formula & symmetry & system & functional & remark & result \\
\hline
C & Fd-3m & Co on C's site & r2SCAN with HSE06 band edges & this method missed its lab check & maximum stable charge state, q$_{max}$ 1 e; lowest thermodynamically stable charge state -2 e \\
H/GaN(000$\bar{1}$) & - & reaction GaCH3(g) + H* → GaH(CH3)* (insertion in a surface bond) at a surface N atom, θ(H) = 3/4, in-plane cell area 1.05 nm² & r2SCAN+rVV10 & - & Bader charge of reacting N (TS) -1.55 e; Bader charge of reacting H (TS) 0.01 e; Bader charge of reacting Ga (TS) 0.90 e \\
stepped Mo(110) with a single Mo adatom and a close-packed step having Ge at every second edge position & - & - & r2SCAN+rVV10 & this method missed its lab check on barriers; the adatom is metastable, as it's lower once it enters or rearranges the surface; the slab's magnetism may be an artefact; the added element's arrangement is assumed & migration barrier on the upper terrace, by hopping 0.616 eV; migration barrier along the step bottom, by hopping 0.706 eV; hopping barrier for interlayer transport down the step, measured from the upper-edge site 1.664 eV; step-edge (Ehrlich–Schwoebel) barrier for interlayer hopping, descent saddle minus terrace saddle 1.950 eV; Ehrlich–Schwoebel barrier for exchange (step-descent saddle energy minus terrace saddle energy) 0.797 eV \\
reaction 2 NiCp2(g) + SiH3N(CH3)2(g) → Ni2Si(s) + 4 CpH(g) + CH3NCH2(g) & - & - & ωB97M(2) with measured sublimation enthalpies and rev-vdW-DF2's formation energy of the solid & the same calculation in ωB97M-V missed its lab check & Δ$_{r}$H(298 K) -0.04 eV \\
silanol-terminated SiO$_{2}$ (α-cristobalite, (101) face) with 4.9 single ≡Si–OH sites per nm² & - & C atom (in C4H10AlO; bonded to H, O and 2 C) of the adsorbed product of the step O-H* + AlMe2(OiPr) → O-AlMe(OiPr)* + CH4, at a coverage of 0.61/nm² & r2SCAN ΔSCF on r2SCAN+rVV10 geometries & its lab check passed, but had no case like this; the product may have lower forms & C 1s XPS peak position on a binding-energy scale zeroed at the adsorbate-free surface's vacuum level and calibrated with one measured line 291.72 eV \\
CH$_{3}$CN adsorbed on the NiSi (010) facet terminated by nickel and silicon (b axis shortest, c axis longest) & - & - & rev-vdW-DF2 & - & minimum adsorbate–surface C–Si distance 1.96 Å; minimum adsorbate–surface N–Si distance 1.75 Å; d(C–H) in the adsorbate 1.10 Å; d(C–C) in the adsorbate 1.50 Å; d(C–N) in the adsorbate 1.28 Å \\
bare tungsten(110) & - & MoCl5 adsorbed on a full inhibitor layer of iodoethane (bound by EtI → C2H4* + I* + ½ H2; 2.7 per nm²), less one molecule per cell,, simulation cell cross-section 1.48 nm² & r2SCAN+rVV10 & the inhibitors move aside, over an unknown barrier; the reference layer relaxed to a lower form & d$_{min}$(Cl_molecule–W_surface) 2.43 Å; d$_{min}$(Mo_molecule–W_surface) 2.55 Å; Δz of the precursor's Mo from the undisturbed layer's top heavy atom, positive above it 0.0 Å; net QTAIM (Bader) charge of the adsorbed species -1.75 e \\
loss of one H atom from adsorbed CH$_{2}$C to the surface, forming CHC* and H*, on Si-terminated TaSi$_{2}$(10$\bar{1}$2) & - & - & RPBE//rev-vdW-DF2 & not checked against measurements & ΔE$_{rxn}$ (species adsorbed separately) 0.03 eV \\
bare Ru(0001) & - & reaction CoCp(CO)2 → Co(C5H5)(CO)* + CO* (CoCp(CO)2 = dicarbonyl(cyclopentadienyl)cobalt) at a full inhibitor layer of bis(dimethylamino)dimethylsilane (bound by SiMe2(NMe2)2 → SiC6H17N2* + ½ H2; 1.9 per nm²), 1.57 nm² cell & optB88-vdW//r2SCAN+rVV10 & not checked against measurements; the inhibitors move aside, over an unknown barrier & reaction energy to the adsorbed products, relative to the separated reactants -2.28 eV \\
O vacancy near the interface of amorphous HfO$_{2}$ on one-layer WS$_{2}$ & - & 1.1 Å into the amorphous HfO2 from interface 1, total charge +1, reaction: H in the O vacancy → the vacancy + H on a nearby anion & HSE06+D3(BJ) & one path at one site in one model; not checked against measurements & ΔE‡ (forward) 2.90 eV; E$_{TS}$ − E$_{FS}$ 0.65 eV; reaction energy 2.25 eV \\
In-Ga-Zn oxide (amorphous, 2:1:3 metal atomic ratio) & - & Ga atom (neighbours O at 1.86, 1.89, 1.89 and 1.93 Å; H at 1.82 Å; nearest metal Zn at 2.87 Å; 1.82 Å from the defect) at an O vacancy holding two H (charge +2; as one H on metal and a hydroxyl; the missing O was bonded to 1 In and 3 Zn; nearest metals Zn at 1.7 Å, Zn at 2.2 Å, Zn at 2.2 Å, In at 2.5 Å and Zn at 3.0 Å) & HSE06 on r2SCAN geometries & such values missed their lab check; a learned potential made the glass & C_Q(⁷¹Ga) -10.1 MHz; asymmetry parameter of the nuclear quadrupole interaction 0.53 \\
monoclinic HfO$_{2}$ & - & Ta-for-Hf substitution paired with an interstitial N atom, net charge 0, oxygen site of coordination number 3, defect symmetry C1 & PBEsol at r2SCAN's lattice & - & length of the defect's N-O bond 1.472 Å \\